Formula & Symmetry & Functional & net magnetization [Bohr magnetons per atom] \\
\hline
Cd2AlPN4 & No. 121 & r2SCANh & 0.00 \\
Sr3MgSiP4 & C2 & DFT (r2SCAN) & 0.00 \\
LiI & P-3m1 & r2SCAN+rVV10 & 0.00 \\
Na8La2O4(O2)3 & R3m & DFT (r2SCAN) & 0.00 \\
KCaSb & F-43m & r2SCANh & 0.00 \\
Ti2NiP2 & Pnma & DFT (r2SCAN) & 0.00 \\
Rb2NaTaS4 & No. 121 & r2SCAN+rVV10 & 0.00 \\
RbMgZrF7 & P21/m & DFT (r2SCAN) & 0.00 \\